* bare Cu(111) versus amorphous SiO2 with 4.1 OH per nm², initial uptake of HfCl4 after the inhibitor acetic acid (100 Pa; a full layer wherever it stays), precursor at 10 Pa: transition-state theory on optB88-vdW//r²SCAN+rVV10 (no better than guessing on published processes) (remark: r2SCAN+rVV10 missed its lab check on sticking probabilities; first steps on ideal surfaces, not a film's selectivity; one patch of a glass that a learned potential made; the limits are for a further step that takes 1 s or no time; the slab has a lower form; this approach missed its lab check on selectivity; uptake on Cu(111) is rough; uptake on SiO2 may be too low) lower limit of log10 r_uptake(Cu(111)) − log10 r_uptake(SiO2) at 150 °C 0.0, upper estimate of log10 of the uptake rate on Cu(111) relative to SiO2 at 150 °C 2.3